Computed values

Task: estimate the SCAN result for Li2CdGeS3Se (Cm).
Answer: electron effective mass 0.24 m_e

Task: estimate the DFT-PBEsol result for Cs2InH5 (#123).
Answer: electron effective mass 0.39 m_e

Task: estimate the MGGAC result for ordered Ba0.75Sr0.25O (#65) (remark: doubtful).
Answer: electron effective mass 0.52 m_e

Task: estimate the DFT (LDA) result for C10H20MgO12 (#2) (under 1 GPa).
Answer: electron effective mass 1.96 m_e

Task: estimate the DFT-r2SCAN result for PbSn4Te5 (#166) (remark: doubtful).
Answer: electron effective mass 0.13 m_e

Q: What does AK13 give for Cd5OTe4 (#119)?
A: The electron effective mass is 0.15 m_e.

Task: estimate the DFT-r2SCAN result for post-perovskite Al2O3.
Answer: electron effective mass 0.38 m_e

Task: estimate the DFT-PBEsol result for LaYCu2O4 (P-3m1).
Answer: electron effective mass 0.85 m_e

Q: What does DFT-HSE06 give for ULa2O6 (#164)?
A: The electron effective mass is 3.50 m_e.

Task: estimate the mBEEF result for BeCu2ZrS4 (#121).
Answer: electron effective mass 1.24 m_e

Q: What does WC give for K2TiBr4I2 (#12) (under 3 GPa) (remark: doubtful)?
A: The electron effective mass is 1.26 m_e.

Task: estimate the DFT-r2SCAN result for Mg2BeCd3Te6 (#156) (-1.5% biaxial strain parallel to (0001)).
Answer: electron effective mass 0.15 m_e

Q: What does rVV10 give for LiH4PCO3 (P21/c)?
A: The electron effective mass is 0.59 m_e.

Q: What does HSE06+D3 give for C4H4Cl2HgN2O (#14) (under 1.5 GPa)?
A: The electron effective mass is 1.78 m_e.

Task: estimate the HISS result for PbSnS2 (#38) (-1% biaxial strain parallel to (001)).
Answer: electron effective mass 0.20 m_e

Q: What does DFT-r2SCAN give for ordered ZnSe0.5S0.5 (#26)?
A: The electron effective mass is 0.16 m_e.

Q: What does DFT-PBEsol give for Mg2AgAlS4 (#40)?
A: The electron effective mass is 0.23 m_e.

Task: estimate the DFT-r2SCAN result for CdZn3O4 (P-4m2).
Answer: electron effective mass 0.13 m_e

Q: What does r2SCAN+D3(BJ) give for C12H10Cl2ZnN2O4 (#2) (under uniaxial strain of -3% in the [100] direction) (remark: doubtful: the cell isn't fully relaxed)?
A: The electron effective mass is 2.25 m_e.

Task: estimate the DFT-r2SCAN result for LaFBr2 (R3m) (remark: doubtful).
Answer: electron effective mass 3.20 m_e

Q: What does DFT-r2SCAN give for ScAlO3 (#167)?
A: The electron effective mass is 2.26 m_e.

Task: estimate the rVV10 result for C16H28N2S2Zn (#5).
Answer: electron effective mass 2.78 m_e

Task: estimate the DFT-r2SCAN result for ordered Mg0.5Zn0.5PbTe2 (#82).
Answer: electron effective mass 0.44 m_e

Task: estimate the DFT-PBEsol result for CdAuF5 (#2) (-0.75% biaxial strain parallel to (001)).
Answer: electron effective mass 3.20 m_e